DFT results

At the r2SCAN level, the (101) CaY4Rh5 surface (#123) (10.0 Å film) shows a density of electronic states g(E) within roughly 0.2 eV on either side of the Fermi level of 0.527 states/eV per atom.
According to r2SCAN, a neutral vacancy on the Ga sublattice (site 7 of 7) in ordered Ga0.875Al0.125As0.875Sb0.125 (#160) (48-atom cell) has an average displacement of first-nearest-neighbor atoms away from the defect site of -0.196 Å and a largest displacement magnitude among host-lattice atoms of 0.275 Å.
At the r2SCAN-L level, RuIrCuAl (#99) shows a density of electronic states g(E) within roughly 0.4 eV on either side of the Fermi level of 0.765 states/eV per atom.
At the r2SCAN+SOC level, a Zr-on-Sc substitution (4-fold site) in Sc5Si2Sb (#69) (1 in 20) shows a density of electronic states g(E) within roughly 0.4 eV on either side of the Fermi level of 1.099 states/eV per atom.
According to SG4, Ti3MoCo2Si3 (#38) has a density of electronic states g(E) within roughly 0.4 eV on either side of the Fermi level of 0.580 states/eV per atom.
At the r2SCAN level, a Ni-on-Ru substitution (site 4 of 6) in MoRu5 (#187) (10% Ni) shows a lattice parameter along the a axis of 2.710 Å, a lattice parameter c of 25.72 Å, an average of the 12 shortest interatomic distances from the doping site of 2.655 Å and a lattice volume change on a per-atom basis of -1.526 %.
According to r2SCAN+rVV10, the (100) LaFeCoB2 surface (#119) (7.3 Å film) has a γ_surf of 2.64 J/m².
At the PET-OMAD-S (machine-learned potential) level, a neutral vacancy on the La sublattice (site 1 of 2) in La8Si5As (#82) (28-atom cell, from the pure elements) shows an energy of formation of 2.28 eV.
According to optB88-vdW, the (10-10) surface plane of BaIrO3 (barium iridium trioxide) (#186) (9.9 Å film) has a density of electronic states g(E) within roughly 0.2 eV on either side of the Fermi level of 0.459 states/eV per atom.
At the HLE17 level, Hf2FeCu (#123) shows a total magnetic moment per atom of 0.10 μB per atom.
According to PBEsol, the (100) TiMnO4 surface (#119) (3.7 Å film) has an IP of 6.33 eV.
At the LDA level, MgCoZn12 (#12) shows a density of electronic states g(E) within roughly 0.4 eV on either side of the Fermi level of 0.261 states/eV per atom.